PBEsol run on monoclinic Pt₂NiTe₃ in C2/m (remark: doubtful) finished: shortest nearest-neighbor distance = 2.490 angstrom